B2Nb2SO7 [Cm] | r2SCAN (remark: doubtful: it includes the strain energy of another functional's geometry) | mixing energy relative to BNbO4 and BNbS4 in the I41/amd structure: 174.6 meV per atom